Computed values

[DFT-r2SCAN] K₂CuScF₆ (space group No. 225): total magnetic moment per atom = 0.00 Bohr magnetons per atom
[DFT-r2SCAN] Na₈Cd₃S₇ (space group No. 8): formation enthalpy = -1.07 eV per atom